{"compound": "α-Sr2VO4", "space_group": "I4/mmm", "system": "(001) surface, 12.6 Å film", "method": "hybrid DFT (HSE06)", "remark": "doubtful: this k-mesh is coarse for a metal", "E_vac − EF [eV]": 2.23}
{"compound": "(001)-oriented TiRuSi surface", "space_group": "Pnma, orthorhombic", "system": "slab thickness = 7.2 Å", "method": "DFT (r2SCAN)", "E_vac − EF [eV]": 3.62}
{"compound": "MgTaN2", "system": "(110)-oriented film, approx. thickness: 9 Å, orientation: {100} (parent cubic basis), substitution: Zn for outermost Mg", "method": "DFT-PBEsol", "remark": "doubtful", "E_vac − EF [eV]": 3.19}
{"compound": "tungsten telluride", "system": "neutral tungsten on the tellurium site in a sheet, 36-atom supercell", "method": "DFT-PBEsol", "remark": "doubtful", "E_vac − EF [eV]": 3.79}
{"compound": "(11-20)-oriented Al4BiAs2Sb surface", "space_group": "R3m, rhombohedral", "system": "slab thickness = 6.4 Å", "method": "PBE+D3", "remark": "doubtful", "E_vac − EF [eV]": 4.71}
{"compound": "HfSeTe", "system": "iodine replacing tellurium in a sheet, I doping level: 14.3%", "method": "DFT-PBE", "remark": "doubtful", "E_vac − EF [eV]": 4.48}
{"compound": "(010)-oriented TaWMo surface", "space_group": "Fmm2, orthorhombic", "system": "slab thickness = 6.8 Å", "method": "DFT-PBEsol", "E_vac − EF [eV]": 4.83}
{"compound": "(100)-oriented CoNi2Si6 surface", "space_group": "I4/mmm, tetragonal", "system": "slab thickness = 3.8 Å", "method": "DFT-PBE", "E_vac − EF [eV]": 4.44}
{"compound": "HfZrSe3Te", "space_group": "Pm, monoclinic", "system": "2D slab, 1 layer thick", "method": "PBE+D3(BJ)", "E_vac − EF [eV]": 4.90}
{"compound": "SnCuO2", "space_group": "P4mm, tetragonal", "system": "2D slab, 1 layer thick", "method": "optB86b-vdW+U", "E_vac − EF [eV]": 5.56}
{"compound": "Nb2WRuN3", "space_group": "Imm2", "system": "(100) surface, 10.5 Å film", "method": "DFT-PBE", "E_vac − EF [eV]": 3.69}
{"compound": "(100)-oriented Al2Cu surface", "space_group": "C2/m, monoclinic", "system": "slab thickness = 13.4 Å", "method": "PBEsol+D3", "E_vac − EF [eV]": 4.31}